## non-crystalline In-Zn oxide of metal composition In:Zn = 1:5, Zn atom (neighbours O at 1.86, 1.93 and 1.96 Å; nearest metal Zn at 2.85 Å; 3.99 Å from the defect) at interstitial H (charge +1; as a hydroxyl; nearest metals Zn at 2.3 Å, Zn at 2.4 Å, Zn at 2.4 Å, Zn at 2.5 Å and Zn at 2.9 Å)
LAK on r2SCAN geometries results
remark: such values missed their lab check; a learned potential made the glass; includes a lasting rearrangement of the glass
QCC C_Q for Zn-67: 51.2 MHz
electric field gradient asymmetry parameter: 0.39

## a-In–Ga–Zn–O with cation ratio In:Ga:Zn = 1:3:6, O atom (bonded to 2 Ga and 2 Zn at 1.89 to 2.15 Å), defect-free, quenched sample 1
HSE06 on r2SCAN geometries results
remark: such values missed their lab check; a learned potential made the glass
¹⁷O quadrupolar coupling constant C_Q: -2.18 MHz

## Cu self-adatom on Cu(111) with 25 at.% Ir in the outermost layer
r2SCAN+rVV10 results
remark: the added element's arrangement is assumed
d_TS(ad–Cu), shortest, lowest-barrier hop: 2.32 Å
transition-state height above the clean surface's topmost atom, for the lowest-barrier hop: 1.75 Å
atoms-in-molecules (AIM) charge at the saddle point of the minimum-barrier hop: 0.16 e
Hirshfeld spin moment (absolute value) of the diffusing adatom at the top of the lowest hopping barrier: 0.00 Bohr magnetons

## gas-phase dissociative electron attachment e⁻ + GeH2(NMe3) → GeH2⁻ + NMe3
B2GP-PLYP-D3(BJ)//ωB97X-D3(BJ) results
remark: not checked against measurements
thermochemical onset at 0 K: 0.24 eV

## Y-substituted polar orthorhombic Hf0.5Zr0.5O2 with Y on 6.25% of cation sites and 1.56% of the O sites vacant to compensate it, (001) film at +2% biaxial strain, one quasi-random Hf15Zr15Y2O63 cell, lowest unconstrained path found for polarization reversal in 32 formula units
r2SCAN+rVV10 results
transition-state cell volume normalised by the number of cation sites: 34.95 Å^3
theoretical energy band gap (at the transition state): 3.87 eV

## amorphous InGaZnO4 with a low mass density of 5.53 g cm⁻³, In atom (neighbours O at 2.10, 2.17, 2.17, 2.23, 2.26 and 2.32 Å; nearest metal Zn at 3.03 Å; 4.86 Å from the defect) at an O vacancy (charge +1; the missing O was bonded to 2 In and 1 Zn; nearest metals In at 2.1 Å, In at 2.1 Å, Zn at 2.7 Å, Zn at 3.6 Å and Zn at 3.7 Å)
r2SCAN meta-GGA results
remark: not checked against measurements; a learned potential made the glass; it may ionize in a larger cell; this method's Ga and In couplings were 30 to 70% too small in two measured radicals; the isotropic part lacks core polarization; this form is never the stable one in HSE06
isotropic ¹¹⁵In HFCC: 212 MHz
¹¹⁵In HFCC (smallest-magnitude principal component): 208 MHz
¹¹⁵In hyperfine interaction along the principal axis of second-strongest coupling: 209 MHz
largest-magnitude principal value of the ¹¹⁵In hyperfine tensor: 220 MHz

## gas-phase dissociative electron attachment e⁻ + YCl2(SMe) → YCl(SMe)⁻ + Cl
ωB97M-V//ωB97X-D3(BJ) results
remark: not checked against measurements
thermochemical onset at 0 K: 4.07 eV

## Ru(0001)-p(2×2)-O (θ = 1/4, hcp sites), C atom (in C7H9; bonded to 2 H and 2 C) of the adsorbed product of the step Ru(EtCp)2 → Ru(EtCp)* + EtCp*, coverage 0.99 per nm²
r2SCAN on r2SCAN+rVV10 geometries results
remark: the product may have lower forms
ground-state QTAIM charge of C: 0.03 e
Bader charge of C with the core hole (hole charge included): -1.08 e
Bader electrons gained by the adsorbate upon core-hole creation (overestimates the charge transfer): 0.65

## β-Si3N4(0001) with 6.0 NH2 and 6.0 NH per nm², reaction N-H* + SiMe3(NMe2) → N-SiMe2(NMe2)* + CH4 (first ligand exchange), 1.50 nm² cell
HSE06-D3(BJ)//r2SCAN+rVV10 results
remark: not checked against measurements
E_ads before reaction (negative = bound): -0.62 eV
reaction energy with both reactants and products at infinite separation: -1.19 eV
energy of reaction from isolated reactants to isolated products, at the best site identified: -1.25 eV
reaction energy from separated reactants to adsorbed products, before desorption: -1.23 eV
product desorption energy: 0.04 eV

## gas-phase dissociative ionization e⁻ + TaMe3 → TaMe2 + CH3⁺ + 2 e⁻
r2SCAN-D4//ωB97X-D3(BJ) results
remark: not checked against measurements; a ground state's spin is unsure
thermochemical onset at 0 K: 13.14 eV

## reaction Ir(acac)* → Ir* + acac* on Al/Ir-terminated IrAl(110), acac: acetylacetonate
RPBE//rev-vdW-DF2 results
remark: this method puts whole depositions too far uphill
surface reaction energy ΔE, each adsorbate in its own cell: 0.10 eV

## amorphous HfO2 with 6.7 OH per nm², reaction O-H* + Hf(NO3)4 → O-Hf(NO3)3* + HNO3, 1.19 nm² cell
HSE06-D3(BJ)//r2SCAN+rVV10 results
remark: r2SCAN+rVV10 missed its lab check on barriers; one patch of a glass that a learned potential made
transition-state energy relative to the separated reactants: -1.49 eV

## amorphous In-Ga-Zn oxide (In:Ga:Zn = 5:1:3), O atom (of a hydroxyl; neighbours Zn at 2.06 Å (which has 5 O), In at 2.17 Å (6 O), In at 2.39 Å (5 O); H at 1.015 Å; 1.01 Å from the defect) at interstitial H (charge -1; as a hydroxyl; nearest metals Zn at 2.4 Å, In at 2.6 Å, In at 2.7 Å, In at 2.7 Å and In at 2.8 Å)
r2SCAN ΔSCF results
remark: a learned potential made the glass; it may ionize in a larger cell; metals trap two of the electrons, and in HSE06 such forms are almost never as stable as charge +1; without the cell's charged background, about 0.2 eV higher per unit of positive charge
O 1s binding energy relative to the average for oxygen in the defect-free film: 0.29 eV

## amorphous SiO2 with 4.1 OH per 100 Å² of surface, Mo(C6H6)2 adsorbed on a full inhibitor layer of (dimethylamino)trimethylsilane (bound by SiMe3(NMe2) + H* → SiC3H9* + C2H7N; 2.8 per nm²), less one molecule per cell,, 1.45 nm² cell
transition-state theory on r2SCAN+rVV10 results
remark: not checked against measurements; a structure isn't fully relaxed; one patch of a glass that a learned potential made; the slab has a lower form; with estimated vibrations
E_a(molecular desorption, 250 °C) in the Arrhenius rate law: 0.60 eV
log10 of the prefactor of molecular desorption in s⁻¹ at 250 °C: 16.4
150 °C rate constant for desorption as the intact molecule, as log10(k/s⁻¹): 9.3
250 °C rate constant for desorption as the intact molecule, as log10(k/s⁻¹): 10.7
350 °C rate constant for desorption as the intact molecule, as log10(k/s⁻¹): 11.6

## amorphous In-Zn oxide (In:Zn = 5:1), In atom (bonded to 4 O at 2.07 to 2.13 Å), defect-free, quenched sample 2
HSE06 on r2SCAN geometries results
remark: such values missed their lab check, which had only other elements; a learned potential made the glass
nuclear quadrupole interaction constant C_Q(¹¹⁵In): 141 MHz

## gas-phase ion-pair formation e⁻ + Rh(acac)(C2H4) → Rh(acac)⁻ + C2H4⁺ + e⁻, acac: acetylacetonato
r2SCAN-D4//ωB97X-D3(BJ) results
remark: not checked against measurements; a ground state's spin is unsure
thermochemical onset at 0 K: 11.55 eV